Computed values

formula, space group, system, functional, remark, result
monoclinic KZrO3, C2/m, -, TM, -, formation energy per atom -2.60 eV atom⁻¹
monoclinic Cd3SSeTe, Cm, -, SevenNet-0 (machine-learned potential), -, softest optical mode frequency at q = 0 (negative if unstable) 39.46 cm-1
tetragonal BaCu2AlS4, I-42m, -, PET-OMAD-S (machine-learned potential), -, softest optical mode frequency at q = 0 (negative if unstable) 55.60 cm-1
tetragonal Ir3ZnGa2, P4/mmm, -, HSE06, without LO-TO splitting, top zone-centre optical mode 262 cm-1
Cu3Ir4Ge2, P-3m1, -, r²SCAN+rVV10, -, density of electronic states g(E) within roughly 0.2 eV on either side of the Fermi level 0.495 states/eV per atom
monoclinic Li2ZnSnS2Se2, C2, -, r2SCAN, -, electron band mass 0.24 m0
rhombohedral In2Al3As3P2, R3m, (0001) plane strained biaxially by -1%, PBEsol, -, "softest optical mode frequency at q = 0 (negative if unstable) 40.16 cm-1; ⟨ε∞⟩ 10.11; n_avg (long-wavelength limit, mean over directions) 3.180"
rhombohedral KYS2, R-3m, (11-20) plane strained biaxially by +1%, GAM, -, "⟨ε∞⟩ 4.462; n_avg (long-wavelength limit, mean over directions) 2.112"